First-principles data

Ge, V_Ge-S_Ge pair, at the measured lattice, charge +1, spin 1/2, about Cs symmetry, nucleus: Ge with 4 Ge at 2.44 to 2.48 Å, 2.48 Å from the atom with the most spin, mean of 2 alike
functional: HSE
remark: probably depends on the cell's size; sensitive to the k-mesh; rough, as it's sensitive to the k-mesh; the isotropic part lacks core polarization
smallest-magnitude principal value of the ⁷³Ge hyperfine tensor: -3.48 MHz
principal HFCC A(⁷³Ge), intermediate in magnitude: -4.30 MHz
⁷³Ge principal hyperfine coupling constant (largest in magnitude): -11.3 MHz

argutite (GeO₂), Ga_Ge center, charge 0, spin 1/2, about Cs symmetry, nucleus: Ge with 6 O at 1.83 to 2.00 Å, 2.0 Å from the atom with the most spin
functional: HSE
remark: the isotropic part lacks core polarization
smallest-magnitude principal value of the ⁷³Ge hyperfine tensor: 5.64 MHz
principal HFCC A(⁷³Ge), intermediate in magnitude: 5.82 MHz
⁷³Ge principal hyperfine coupling constant (largest in magnitude): 6.27 MHz